Crystal; Symmetry; Case; Method; Remark; Result
amorphous InZnO_x (In/Zn = 5/1); -; "Zn atom (bonded to 4 O; 3.82 Å from the defect) at an O vacancy holding one H (charge -1; as H on metal; the missing O was bonded to 3 In; nearest metals In at 1.8 Å, In at 2.1 Å, In at 2.4 Å, In at 3.4 Å and In at 3.6 Å)"; r2SCAN meta-GGA; "not checked against measurements; a learned potential made the glass; it may ionize in a larger cell; metals trap two of the electrons, and in HSE06 such forms are almost never as stable as charge +1; without the cell's charged background, about 0.2 eV higher per unit of positive charge; with the core hole its sign may differ"; "initial-state Zn 1s binding-energy shift (relative to its element's mean in the defect-free film) -0.03 eV; initial-state Zn 1s binding-energy shift (relative to the same atom without the defect) 0.13 eV"
a-InGaZnO (In:Ga:Zn = 2:1:2); -; "O atom (bonded to 2 In, 1 Ga and 1 Zn; to 1 In, 1 Ga and 1 Zn without the defect; 2.45 Å from the defect) at an O vacancy holding one H (charge -1; as H on metal; the missing O was bonded to 2 In and 1 Ga; nearest metals Ga at 1.6 Å, In at 1.6 Å, In at 2.8 Å, Ga at 3.2 Å and Zn at 3.5 Å)"; LAK on r²SCAN geometries; "such values missed their lab check; a learned potential made the glass; it may ionize in a larger cell; metals trap two of the electrons, and in HSE06 such forms are almost never as stable as charge +1"; quadrupole coupling C_Q of ¹⁷O 1.03 MHz
vapor-phase conversion of IrH(CO)₃ into IrH(SiH₃)₂(CO)₃ via Si₂H₆ oxidative addition; -; -; CCSD(T)//ωB97X-D3(BJ); "the same calculation in ωB97M-V missed its lab check on activation energies; its basis overbinds saddles with such heavy atoms, so the barrier is probably too low"; activation enthalpy at 298 K (from separated reactants, singlet path) 17.8 kJ/mol
wurtzite AlN; -; boron–beryllium complex (BAl–BeAl), charge 0, spin 1/2, about C1 symmetry, nucleus: Al with 4 N at 1.88 to 1.93 Å, 4.3 Å from the atom with the most spin; r²SCAN on HSE06 geometries; -; "quadrupole coupling eQVzz/h of ²⁷Al 2.33 MHz; net spin on the atom (in its Voronoi cell) 0.011 electrons"
a-InGaZnO (In:Ga:Zn = 4:1:1); -; Ga atom (bonded to 5 O at 1.83 to 2.14 Å), pristine, quenched model 7; r²SCAN with semicore states; "such values missed their lab check; a learned potential made the glass"; quadrupole coupling C_Q of ⁷¹Ga -16.2 MHz
pre-reaction complex of the gas-phase protolysis TaCl₅ + CH₃CH₂OH → Ta(CH₃CH₂O)Cl₄ + HCl; -; calculated as a singlet; ωB97X-D3(BJ); -; "H-Cl distance (bond that the reaction forms) 2.57 Å; H-Cl Mayer bond order (bond that the reaction forms) 0.00"
gaseous AsO2I; -; name: iododioxoarsenic; G0W0@ωB97X-D3(BJ)//ωB97X-D3(BJ); -; "binding energy of occupied level 1 (counted from the highest, with levels of like energy grouped) 11.1 eV; binding energy of occupied level 2 (counted from the highest, with levels of like energy grouped) 11.4 eV; binding energy of occupied level 3 (counted from the highest, with levels of like energy grouped) 11.7 eV; binding energy of occupied level 4 (counted from the highest, with levels of like energy grouped) 11.9 eV; binding energy of occupied level 5 (counted from the highest, with levels of like energy grouped) 12.1 eV; binding energy of occupied level 6 (counted from the highest, with levels of like energy grouped) 14.1 eV"
a Si vacancy with added H near the interface of SiO2 on Si0.75Ge0.25(001) strained to Si; -; 0.9 Å into the Si0.75Ge0.25 from interface 1; HSE06 hybrid DFT; "one site in one model; the defect moves or rebonds away from this site; includes a wider rearrangement of the stack; the passivant doesn't stay bonded at the defect; not checked against measurements"; "binding energy (positive if bound) relative to a free H atom (charge 0 before and after) 2.97 eV; binding energy (positive if bound) relative to a free H atom (charge -1 before and after) 2.98 eV; binding energy (positive if bound) relative to a free H atom (Fermi level at the VBM of Si0.75Ge0.25) 2.97 eV; binding energy (positive if bound) relative to a free H atom (Fermi level at mid-gap of Si0.75Ge0.25) 2.97 eV; binding energy (positive if bound) relative to a free H atom (Fermi level at the CBM of Si0.75Ge0.25) 2.98 eV"
reaction Rh(EtCp)* + O* → Rh* + cyclo[C(CH2CH3)CH(O)CHCHCH]* on Rh(100); -; -; rev-vdW-DF2; "the saddle is only one stage's, and another may be higher; DFT didn't follow the whole path"; "Rh-C distance in the transition state (breaking bond) 2.08 Å; C-O distance in the transition state (forming bond) 2.01 Å; magnitude of the transition state's imaginary frequency (rigid slab) 367 cm-1; net Bader charge on the adsorbate in the transition state -0.49 e; zero-point correction to the forward barrier -0.03 eV"
β-Ga₂O₃; C2/m, #12; oxygen-site carbon (CO), Wyckoff letter i, multiplicity 4, bonded to 3 Ga, mean bond length 1.87 Å; r2SCAN meta-GGA; -; unpaired electrons (charge +6) 0.0
RhAl; Pm3̄m, #221; randomly placed Mg atoms on Al sites, 6.1 defects per 100 lattice sites, i.e. 12% of the Al sublattice; DFT (PBEsol); -; "shortest distance from Mg to the nearest Mg 2.94 Å; shortest distance from Mg to the nearest Al 2.96 Å; shortest distance from Mg to the nearest Rh 2.57 Å; shortest distance from Al to the nearest Al 2.97 Å; shortest distance from Al to the nearest Rh 2.50 Å; shortest distance from Rh to the nearest Rh 2.88 Å"
amorphous In-Ga-Zn oxide (In:Ga:Zn = 2:3:1); -; "O atom (bonded to 1 In and 2 Ga; 3.01 Å from the defect) at interstitial H (charge -1; as a hydroxyl; nearest metals Ga at 2.1 Å, Ga at 2.3 Å, In at 2.4 Å, Zn at 2.7 Å and Zn at 3.2 Å)"; LAK on r²SCAN geometries; "such values missed their lab check; a learned potential made the glass; the structure isn't a minimum in HSE06; metals trap two of the electrons, and in HSE06 such forms are almost never as stable as charge +1"; quadrupole coupling C_Q of ¹⁷O 5.54 MHz
4H-SiC; P6₃mc, #186; aluminum–magnesium complex (AlSi–MgSi), 4H polytype, charge -1, spin 1, on the hexagonal site of Si and the quasi-cubic site of Si, about Cs symmetry, nucleus: Mg with 4 C at 2.06 to 2.15 Å, part of the defect, 2.13 Å from the atom with the most spin; DD-PBE0 on HSE06 geometries; -; "quadrupole coupling eQVzz/h of ²⁵Mg -12.8 MHz; net spin on the atom (in its Voronoi cell) 0.107 electrons"
planar-constrained hexagonal h-AlN with 16.7% of the cations replaced by B and 16.7% by Lu; -; zero stress, one Al₃₂B₈Lu₈N₄₈ special quasirandom structure (SQS); DFT-LDA; not checked against measurements; energy relative to the wurtzite phase 217.5 meV per formula unit
hydroxylated monoclinic HfO2(-111), with 2.3 terminal OH and 2.3 bridging OH per nm²; -; reaction Ni(CO)4 → Ni(CO)3* + CO (neutral ligand's displacement), 1.31 nm² cell; ωB97M-V//r²SCAN+rVV10; not checked against measurements; "adsorption energy before reaction (negative if bound) -0.81 eV; reaction energy (from the separated reactants to the separated products) 0.08 eV; reaction energy (from the separated reactants to the separated products, at the best site found) -0.01 eV; reaction energy (from the separated reactants to the adsorbed products, before desorption) -0.43 eV; desorption energy of the gaseous product 0.51 eV"
anatase TiO2; I41/amd; N on O's site, net spin 1 μB at charge 0 and 0 μB at charge -1; HISS; "one charge is never the lowest (negative U); such values missed their lab check"; "relaxation energy (charge 0, from the geometry of charge -1) 1.30 eV; Huang Rhys factor (charge 0, from the geometry of charge -1) 22; effective phonon energy (charge 0, along the 0/-1 configuration coordinate) 54 meV; relaxation energy (charge -1, from the geometry of charge 0) 1.31 eV; Huang Rhys factor (charge -1, from the geometry of charge 0) 21; effective phonon energy (charge -1, along the 0/-1 configuration coordinate) 59 meV"
alpha-quartz GeO2; P3121; Sc on Ge's site, with the pure elements as reservoirs; HSE06 hybrid DFT; "a hybrid suits this metal reservoir poorly; not checked against measurements"; "formation energy with Fermi level in mid gap -2.43 eV; most stable charge with Fermi level in mid gap -1 e; formation energy with Fermi level at valence band top (charge +1) -3.01 eV; formation energy with Fermi level at valence band top (charge -1) 0.36 eV"
Ir; Fm3̄m, #225; randomly placed S atoms on Ir sites, c = 2.9/100 per lattice site, no phonons, direction-averaged; r²SCAN + Kubo-Greenwood on PBEsol geometries; not fully relaxed; "residual resistivity 14.4 μΩ cm; residual resistivity per defect concentration 5.0 μΩ cm per % of sites"
amorphous InZnO_x (In/Zn = 1/5); -; "In atom (bonded to 4 O and 1 H; to 5 O without the defect; 1.82 Å from the defect) at an O vacancy holding one H (charge -1; as H on metal; the missing O was bonded to 1 In and 3 Zn; nearest metals Zn at 1.7 Å, Zn at 1.9 Å, In at 2.1 Å, Zn at 2.6 Å and Zn at 2.9 Å)"; HSE06 on r²SCAN geometries; "such values missed their lab check, which had only other elements; a learned potential made the glass; it may ionize in a larger cell; metals trap two of the electrons, and in HSE06 such forms are almost never as stable as charge +1"; quadrupole coupling C_Q of ¹¹⁵In -335 MHz
reaction chd* → cyclo[CH2CHCHCHCHCH]* + H* on Ru(0001) precovered with 1.3 hfac per nm²; -; 1.59 nm² cell, chd: 1,3-cyclohexadiene, hfac: hexafluoroacetylacetonate; rev-vdW-DF2; this method missed its lab check on clean surfaces' barriers; activation barrier from the adsorbed reactant 0.05 eV
an extra O atom in amorphous W50Si20N30; -; in one cell, at the highest saddle of the easiest endless path, with nearby atoms Si 1.69, Si 1.99, W 2.04, W 2.46 Å away; r2SCAN meta-GGA; a learned potential made the glass; "Bader charge of O -1.51 e; rough partial volume of O 7.8 Å³; largest displacement of a host atom (one of W) 0.51 Å"
the aqueous cleavage of the Ge-Ge bond of Ge(OH)-Ge at a corner of a ten-atom cage cut from germanium and capped with H, as on a (111) face (a cluster model of germanium) by HF; -; 3 further explicit waters, etchant at 1 mol/L, associative path; LC-ωPBE-D3(BJ)/SMD//B3LYP-D4; "this method missed its lab check; rough, as its top isn't a saddle; ωB97M-V's barriers for Ge and SiGe are far above those from measured etch rates"; "Gibbs energy barrier at 25 °C (largest rise from the reactants or any minimum reached first) 155.5 kJ/mol; log10 of the Eyring rate per bond in s⁻¹ (25 °C, 1 mol/L of etchant) -14.4"
amorphous InGaZnO₄; -; "O atom (bonded to 1 In and 1 Ga; to 2 In and 1 Ga without the defect; 1.67 Å from the defect) at interstitial H (charge +1; as a hydroxyl; nearest metals Ga at 2.5 Å, Ga at 2.5 Å, In at 2.8 Å, In at 2.8 Å and Ga at 3.2 Å)"; r2SCAN meta-GGA; "not checked against measurements; a learned potential made the glass; includes a lasting rearrangement of the glass; without the cell's charged background, about 0.2 eV higher per unit of positive charge; with the core hole its sign may differ"; "initial-state O 1s binding-energy shift (relative to its element's mean in the defect-free film) -0.13 eV; initial-state O 1s binding-energy shift (relative to the same atom without the defect) 0.37 eV"
amorphous Ga-Zn oxide (Ga:Zn = 2:1); -; Ga atom (bonded to 5 O at 1.89 to 1.96 Å), defect-free, quenched sample 6; LAK on r²SCAN geometries; "such values missed their lab check; a learned potential made the glass"; quadrupole coupling C_Q of ⁷¹Ga -8.0 MHz
reactant complex of the gas-phase abstraction SiH(N(CH3)2)3 + Br → Si(N(CH3)2)3 + HBr; -; 2S+1 = 2; ωB97M-V//ωB97X-D3(BJ); not checked against measurements; enthalpy at 298 K relative to the separated reactants -49.9 kJ/mol
GaAlAs2 (P-4m2) with Mg on 3.12% of the Ga sites (3.4×10²⁰ cm⁻³); -; ordered alloy, periodic array of neutral dopants, at the undoped r2SCAN lattice, no spin-orbit coupling; LAK on r²SCAN geometries; the same calculation in HSE06 missed its lab check; "optical effective mass along c (undoped host with as many holes in rigid bands) 0.482 m_e; optical effective mass perpendicular to c (undoped host with as many holes in rigid bands) 0.484 m_e"
a-InGaZnO (In:Ga:Zn = 10:1:1); -; O atom (neighbours In at 2.11 Å (which has 5 O), In at 2.18 Å (5 O), In at 2.19 Å (5 O), In at 2.25 Å (6 O)), pristine, quenched model 7; LAK ΔSCF on r²SCAN geometries; "not checked against measurements; a learned potential made the glass"; core-level O 1s binding-energy shift (relative to its element's mean in the defect-free film) -0.12 eV
Ruddlesden-Popper Sr5Ti4O13 with 2 La for Sr and 2 Na for Sr in 2 formula units; -; lowest arrangement found, stress-free, space group P1, the ideal Ruddlesden-Popper cell's axes a ≤ b; PBEsol on r²SCAN+rVV10 geometries; "not checked against measurements; its symmetry isn't settled"; "mean Born effective charge of O along a -3.05 e; mean Born effective charge of O along b -3.05 e; mean Born effective charge of O along c -2.70 e"
copper (110) (clean starting surface, added nitrogen coverage 5.6 nm⁻²); -; recoil ejection of N from the surface, single trajectory, topmost N bonded to 4 Cu atoms of the slab and given 5.747 eV of kinetic energy along the outward normal, 0.72 nm² supercell, T = 0 K; r²SCAN molecular dynamics; -; rise of the N (at 104.04 fs) 3.53 Å
gaseous NbCl5(py)⁻; -; doublet, anion of: pentachloro(pyridine)niobium; ωB97X-D3(BJ); -; zero-point energy 2.661 eV
CuPd; Pm-3m; cleavage on the (110) plane, cut between atomic planes 2.11 Å apart, with Cu and Pd outermost on both sides; r2SCAN meta-GGA; -; "rigid separation energy (at a rigid opening of 1.05 Å) 1.960 J/m²; rigid separation energy (at a rigid opening of 1.4 Å) 2.449 J/m²; rigid separation energy (at a rigid opening of 1.9 Å) 2.867 J/m²; rigid separation energy (at a rigid opening of 2.6 Å) 3.130 J/m²; rigid separation energy (at a rigid opening of 3.6 Å) 3.239 J/m²; rigid separation energy (rigidly separated, far apart) 3.263 J/m²"
anatase-based superlattice with TiO₂ and HfO₂ layers parallel to the (100) plane; -; 3 and 1 cation planes in turn, stress-free, space group P21/m, the ideal anatase cell's axes, single domain at 0 K and fixed strain; DFT (PBEsol); the same calculation in r2SCAN+rVV10 missed its lab check; "lowest principal static permittivity 25.4; middle principal static permittivity 73.7; highest principal static permittivity 94.2"